{"compound": "rhombohedral Sn2GeSiO8", "space_group": "R3m, rhombohedral", "method": "DFT-PBEsol", "CBM effective mass [mₑ]": 0.37}
{"compound": "trigonal Mo2SSe3", "space_group": "P-3m1, trigonal", "system": "+1.5% (0001) biaxial strain", "method": "DFT (LDA)", "remark": "doubtful", "CBM effective mass [mₑ]": 0.66}
{"compound": "orthorhombic Ti3CaBa2O9", "space_group": "Cmmm, orthorhombic", "system": "under +2.4% shear between [001] and [100]", "method": "DFT (r2SCAN)", "remark": "doubtful: the result may have an error that comes from the set-up or the analysis", "CBM effective mass [mₑ]": 0.63}
{"compound": "monoclinic Cd4SSe2Te", "space_group": "Pm, monoclinic", "system": "+2% (001) biaxial strain", "method": "DFT (r2SCAN)", "CBM effective mass [mₑ]": 0.10}